{"formula": "manganese ruthenium arsenide MnRuAs₄", "sg": "P2/m, No. 10", "xc": "r2SCAN", "net spin moment [μ_B/atom]": 0.00}
{"formula": "barium magnesium tetrafluoride", "sg": "Cmc2₁, No. 36", "xc": "r2SCAN", "net spin moment [μ_B/atom]": 0.00}
{"formula": "TiCr₂Ni₉ intermetallic", "sg": "P4/mmm, No. 123", "xc": "PBEsol", "net spin moment [μ_B/atom]": 0.37}
{"formula": "calcium zirconium borate", "sg": "R-3, No. 148", "xc": "r2SCAN", "net spin moment [μ_B/atom]": 0.00}
{"formula": "Li₂Cu₅Si₄O₁₄", "sg": "P-1, No. 2", "xc": "r2SCAN+U", "net spin moment [μ_B/atom]": 0.00}
{"formula": "iron aluminum germanide Fe₁₄AlGe", "sg": "Cmmm, No. 65", "xc": "r2SCAN", "net spin moment [μ_B/atom]": 2.24}
{"formula": "calcium cyanate", "sg": "R3c, No. 161", "xc": "r2SCAN", "net spin moment [μ_B/atom]": 0.00}
{"formula": "RbLiMgS2", "sg": "I-4m2", "xc": "r2SCAN", "net spin moment [μ_B/atom]": 0.00}
{"formula": "MgBeSi₂P₄", "sg": "I-4, No. 82", "xc": "LAK", "net spin moment [μ_B/atom]": 0.00}
{"formula": "RbCO2F", "sg": "P21/c", "xc": "r2SCAN", "net spin moment [μ_B/atom]": 0.00}
{"formula": "CdGa₄Sb₄Se", "sg": "R3m, No. 160", "xc": "r2SCAN+rVV10", "net spin moment [μ_B/atom]": 0.00}
{"formula": "potassium barium manganese phosphide KBaMn₄P₄", "sg": "Cmmm, No. 65", "xc": "r2SCAN", "net spin moment [μ_B/atom]": 0.00}
{"formula": "scandium copper phosphide ScCu₂P₂", "sg": "P-3m1, No. 164", "xc": "r2SCAN", "net spin moment [μ_B/atom]": 0.00}
{"formula": "Ba₂InSbS₅", "sg": "Pnma, No. 62", "xc": "r2SCAN+rVV10", "net spin moment [μ_B/atom]": 0.00}
{"formula": "zircon-type ErCrO₄", "xc": "r2SCAN", "remark": "4f moments left out", "net spin moment [μ_B/atom]": 0.17}
{"formula": "zirconium cobalt germanide ZrCoGe", "sg": "Pnma, No. 62", "xc": "r2SCAN+rVV10", "net spin moment [μ_B/atom]": 0.00}
{"formula": "TiMnSb", "sg": "P4/nmm", "xc": "r2SCAN", "net spin moment [μ_B/atom]": 0.00}
{"formula": "V₃Co₃Ga₂ intermetallic", "sg": "Pn-3m, No. 224", "xc": "r2SCAN", "net spin moment [μ_B/atom]": 0.33}
{"formula": "Zn2In2O5", "sg": "R3m", "xc": "r2SCAN", "net spin moment [μ_B/atom]": 0.00}
{"formula": "Y₃Cu₂ intermetallic", "sg": "P4/mbm, No. 127", "xc": "r2SCAN", "remark": "the magnetic order is undecided", "net spin moment [μ_B/atom]": 0.00}
{"formula": "vanadium gallium nitride V₃Ga₂N", "sg": "P4₁32, No. 213", "xc": "r2SCAN", "net spin moment [μ_B/atom]": 0.00}
{"formula": "CaNi₃Ga₂ intermetallic", "sg": "P6₃/mmc, No. 194", "xc": "r2SCAN", "net spin moment [μ_B/atom]": 0.00}
{"formula": "Ba4OCl6", "sg": "P63mc", "xc": "HSE06", "net spin moment [μ_B/atom]": 0.00}
{"formula": "CaLaCuFeO₆", "sg": "Pc, No. 7", "xc": "r2SCAN", "net spin moment [μ_B/atom]": 0.20}
{"formula": "Ag₂ZnSiTe₄", "sg": "I-4, No. 82", "xc": "r2SCAN+rVV10", "net spin moment [μ_B/atom]": 0.00}
{"formula": "thallium dysprosium sulfide TlDyS₂", "sg": "R-3m, No. 166", "xc": "r2SCAN+rVV10", "remark": "4f moments left out", "net spin moment [μ_B/atom]": 0.00}
{"formula": "FeNi₈ intermetallic", "sg": "P-31m, No. 162", "xc": "r2SCAN", "net spin moment [μ_B/atom]": 0.95}
{"formula": "Bi₄SiTe₇", "sg": "P-3m1, No. 164", "xc": "rev-vdW-DF2", "net spin moment [μ_B/atom]": 0.00}
{"formula": "cesium metazirconate", "sg": "Cmcm, No. 63", "xc": "HSE06", "net spin moment [μ_B/atom]": 0.00}
{"formula": "ordered AuBr₀.₅Cl₁.₅", "sg": "P-1, No. 2", "xc": "r2SCAN+rVV10", "net spin moment [μ_B/atom]": 0.00}
{"formula": "anti-CdI2-type dititanium monoxide", "xc": "r2SCAN", "net spin moment [μ_B/atom]": 0.00}
{"formula": "praseodymium cobalt carbide Pr₂CoC", "sg": "Immm, No. 71", "xc": "r2SCAN", "remark": "4f moments left out", "net spin moment [μ_B/atom]": 0.00}